compound & case & functional & remark & result \\
\hline
reaction MoH2Cp2* → MoH2(cyclo[CCHCHCHCH])(Cp)* + H* on Mo(110) precovered with 11.4 O per nm² & 1.75 nm² cell & optB88-vdW//rev-vdW-DF2 & the same calculation in rev-vdW-DF2 missed its lab check on clean surfaces' barriers; the layer has a lower arrangement that the search missed; the barrier may be far too high, as the path may not begin at the reactant's lowest pose; the layer rearranges into a higher form than its reference, and a lower one may exist; it binds differently on the clean surface & transition-state destabilisation relative to the clean surface, both energies referenced to the gas (positive = less stable) 2.73 eV \\
gaseous VO2(OH) & name: hydroxodioxovanadium & r2SCAN-D4//ωB97X-D3(BJ) & not checked against measurements; the double hybrid and the other functionals disagree & VIE 10.94 eV; adiabatic ionisation energy 10.43 eV; VDE of the anion 2.51 eV \\
α-cristobalite SiO2(101) with 4.9 single silanols per nm² & C atom (in a molecule with no bond to the surface; bonded to H and 2 C; one of 4 alike) of intact adsorbed benzotriazole, coverage 0.61 per nm² & r2SCAN ΔSCF on r2SCAN+rVV10 geometries & not checked against measurements & core-level C 1s binding-energy shift (relative to C bonded to H and 2 C in gaseous benzotriazole, 1.38 and 1.41 Å from its heavy neighbours) -0.04 eV; initial-state part of the C 1s shift (relative to C bonded to H and 2 C in gaseous benzotriazole, 1.38 and 1.41 Å from its heavy neighbours) 0.53 eV; final-state (screening) part of the C 1s shift (relative to C bonded to H and 2 C in gaseous benzotriazole, 1.38 and 1.41 Å from its heavy neighbours) -0.57 eV \\
indium zinc oxide (amorphous, 1 In per 1 Zn) & In atom (neighbours O at 2.11, 2.16, 2.16, 2.22, 2.26 and 2.28 Å; nearest metal Zn at 2.97 Å; 5.42 Å from the defect) at an O vacancy (charge +1; the missing O was bonded to 1 In and 2 Zn; nearest metals Zn at 1.7 Å, Zn at 2.0 Å, In at 2.4 Å, In at 3.4 Å and Zn at 3.6 Å) & LAK on r2SCAN geometries & not checked against measurements; a learned potential made the glass; the structure isn't a minimum in HSE06; it may ionize in a larger cell; the isotropic part lacks core polarization; this form is never the stable one in HSE06 & a$_{iso}$(¹¹⁵In) 42.9 MHz; smallest-magnitude eigenvalue of the In-115 hyperfine matrix 41.1 MHz; ¹¹⁵In hyperfine interaction along the principal axis of second-strongest coupling 41.3 MHz; ¹¹⁵In hyperfine coupling tensor principal component (largest in magnitude) 46.2 MHz \\